Computed values

Within HSE06 hybrid DFT, cubic Lu2Ge2O7 is found to have a computed band gap of 5.29 eV.
BaLiP7 (Ama2) was studied in r2SCAN meta-GGA, where its net moment equals 0.00 μB/atom.